DFT results

## CrMn₂Si(110) slab (P4/mmm, tetragonal), 3.9 Å thick film
DFT (PBEsol) results
remark: doubtful
net magnetic moment: 0.57 μB per atom

## TiVO4 (P212121)
DFT (r2SCAN) results
net magnetic moment: 0.17 μB per atom

## MnFe6Ge6 (P6/mmm)
DFT (PBEsol) results
net magnetic moment: 0.93 μB per atom

## Ni6InGa (P4/mmm)
DFT (PBEsol) results
net magnetic moment: 0.17 μB per atom